First-principles data

According to HSE06, ZrC (P6/mmm) (remark: doubtful: it includes the strain energy of another functional's geometry) has an E_form of -0.2 eV per atom. Experimentally, ZrC (Fm-3m) has a formation enthalpy of -44.1 kcal/mol (298 K). At the AFQMC level, NaCuC2 (sodium copper carbide) (P4/mmm) shows an atomization energy per atom of 4.710 eV per atom.